According to vdW-DF-cx+U, MnCa2SbO6 (C2/m) (remark: not the ground state) has a net magnetization of 0.40 μB per atom.